Simulation summary

[r²SCAN+rVV10] monoclinic BiSbTe3 in No. 10, point defect Ti_i, ordered alloy (remark: this charge state isn't settled): shortest Ti–Te separation, defect charge +2 = 2.83 Å